DFT results

## Hf3SrBa2O9 (P-3m1, No. 164)
SevenNet-l3i5 (machine-learned potential) results
lowest q = 0 optical phonon frequency ν_opt (minus sign if imaginary): -46.03 cm^-1

## AlB2 (P6/mmm)
DFT (r2SCAN) results
lowest q = 0 optical phonon frequency ν_opt (minus sign if imaginary): 302.6 cm^-1